First-principles data

Crystal & Symmetry & Theory & Relative energy vs. the R3m ordering with 40% heteroatomic pairs [meV per atom] \\
\hline
monoclinic sodium bismuth sulfide (NaBiS2) & Pm & RPA@r2SCAN & 42.30 \\